Sr<sub>2</sub>PdPt<sub>3</sub>Ga<sub>4</sub> [P-4m2] by DFT (r2SCAN) -> V<sub>zz</sub> at the Sr nucleus 1.39 ×10²¹ V/m², strontium electric field gradient (EFG) asymmetry parameter 0.87, absolute value of eQV_zz/h at the strontium nucleus 10.2 MHz, highest NQR transition frequency for Sr 1.60 MHz, V<sub>zz</sub> at the Pd nucleus 10.6 ×10²¹ V/m², palladium electric field gradient (EFG) asymmetry parameter 0.00
Y4Pd3Al16 [P4/mmm] by DFT (r2SCAN) -> D(E<sub>F</sub>) 0.19 per eV per atom
AuGaGe [P6<sub>3</sub>mc] by DFT (r2SCAN) -> spectral reflectance R(λ) at 450 nm 59 %, spectral reflectance R(λ) at 550 nm 51 %, spectral reflectance R(λ) at 633 nm 44 %, spectral reflectance R(λ) at 650 nm 44 %
ordered Mg<sub>0.25</sub>Cd<sub>0.75</sub>O [Cmmm] by r²SCAN shifted to the HSE06 gap -> n<sub>∞</sub> 2.13, optical dielectric constant 4.54, 589 nm refractive index 2.24, optical anisotropy Δn in the long-wavelength limit 0.022, optical birefringence at 589 nm 0.026, direct absorption onset at α = 1 μm⁻¹ 2.85 eV